First-principles data

Task: estimate the r²SCAN result for orthorhombic Ni2Al (space group Cmc2_1, orthorhombic) (at 5 GPa).
Answer: cell volume per atom 11 A^3/atom